Calculated properties

1. InGaZnO$_{4}$ (amorphous), O atom (bonded to 1 Ga and 2 Zn; 3.24 Å from the defect) at an O vacancy (charge 0; the missing O was bonded to 2 In and 1 Zn; nearest metals Zn at 1.7 Å, In at 1.8 Å, In at 2.2 Å, Zn at 2.7 Å and Zn at 3.1 Å): HSE06 on r²SCAN geometries (remark: such values missed their lab check; a learned potential made the glass) oxygen-17 quadrupolar coupling C_Q 5.32 MHz